crystal & symmetry & method & result \\
\hline
Ge2NbNi2Zr & Pmn21 & SevenNet-0 (machine-learned potential) & lowest ω_opt(Γ) (< 0 if imaginary) 75.22 1/cm \\
Ag2GaMg6 & P-3m1 & SOGGA & formation energy per atom -0.1 eV per atom \\